Computed values

| Formula | Symmetry | Theory | Remark | Volume per atom [Å^3/atom] |
|---|---|---|---|---|
| cubic TiPtCoAl | F-43m | SCAN | not the ground state | 13.7 |